InGaZnO4 in a low-density amorphous state at 5.53 g/cm³, Ga atom (bonded to 4 O; 3.33 Å from the defect) at interstitial H (charge -1; as H on metal; nearest metals Ga at 1.5 Å, Ga at 2.5 Å, Zn at 2.8 Å, Ga at 3.3 Å and Ga at 3.4 Å) by r2SCAN (remark: such values missed their lab check; a learned potential made the glass; usually not the lowest form at this charge; includes a lasting rearrangement of the glass) => ⁷¹Ga quadrupolar coupling constant C_Q 14.8 MHz, quadrupolar asymmetry parameter ηQ 0.58